Simulation summary

- CaLaAuZn (space group F-43m), (110) surface, 10.3 Å film: HISS+SOC (remark: doubtful: it includes the strain energy of another functional's geometry) surface formation energy 0.79 J m⁻²
- La2WMoC3 (lanthanum tungsten molybdenum carbide) (space group Cm), (010) surface plane, 8.5 Å thick film: r2SCAN+SOC (remark: doubtful: it includes the strain energy of another functional's geometry) surface formation energy 1.64 J m⁻²
- Ag-Cu compound Ag8Cu (space group R-3), (0001) surface plane, 6.9 Å thick film: DFT-LDA (remark: doubtful: it includes the strain energy of another functional's geometry) surface formation energy 1.13 J m⁻²
- V-Pt compound VPt7 (space group I4/mmm), (100) surface plane, 5.8 Å thick film: DFT-LDA (remark: doubtful: it includes the strain energy of another functional's geometry) surface formation energy 2.85 J m⁻²
- Fe2Rh6B (iron rhodium boride) (space group Fm-3m), (111) surface plane, 4.5 Å thick film: r²SCAN surface formation energy 2.16 J m⁻²
- Mg13Mn (space group C2/m), (110) surface, 14.2 Å film: HSE (remark: not the ground state; doubtful: it includes the strain energy of another functional's geometry) surface formation energy 0.71 J m⁻²
- MgHgS2 (magnesium mercury sulfide) (space group R-3m), (11-20) surface plane, 7.9 Å thick film: PET-OMat-S+D3(BJ) (machine-learned potential) surface formation energy 0.46 J m⁻²
- dimanganese boride (space group I4/mcm), (101) surface plane, 7.9 Å thick film: MACE-MPA-0 (machine-learned potential) surface formation energy 2.91 J m⁻²
- In3Se2 (indium selenide) (space group Fdd2), (100) surface plane, 9.1 Å thick film: HSEsol (remark: doubtful: it includes the strain energy of another functional's geometry) surface formation energy 0.32 J m⁻²
- Fe2CaSiP (space group I4mm), (100) surface plane, 7.7 Å thick film: WC (remark: doubtful: it includes the strain energy of another functional's geometry) surface formation energy 2.12 J m⁻²
- HNiOCl (space group R3m), (010) surface plane, 9.7 Å thick film: HISS (remark: doubtful: it includes the strain energy of another functional's geometry) surface formation energy 0.32 J m⁻²
- Ba2NiO4 (barium nickel oxide) (space group I4/mmm), (001) surface plane, 19.3 Å thick film: r2SCAN+rVV10 surface formation energy 0.51 J m⁻²